| compound | case | theory | Ru-N separation at the saddle point for the dissociating bond [Å] | absolute value of the transition-state imaginary frequency, frozen slab [cm-1] | net charge on the adsorbate at the saddle point (Bader partitioning) [e] | E_ZPE(TS) − E_ZPE(IS) [eV] |
|---|---|---|---|---|---|---|
| reaction Ru(CH3NC(CH3)NCH2)(Me-amd)(CO)2* → Ru(Me-amd)(CO)2* + CH3NC(CH3)NCH2* on Ru(10-11) | Me-amd: N,N'-dimethylacetamidinate | rev-vdW-DF2 | 2.65 | 111 | -1.08 | 0.00 |